DFT results

| formula | symmetry | method | result | experiment |
|---|---|---|---|---|
| AuTe2S | Cm | r²SCAN+SOC | density of states within about 0.2 eV of the Fermi level 0.342 states/eV per atom; mean Fermi velocity 5.827 10⁵ m/s | - |
| hafnium disulphide | Fd-3m | GGA-PBEsol | bulk modulus 46 GPa | HfS2 (P-3m1): bulk modulus = 31.9 GPa |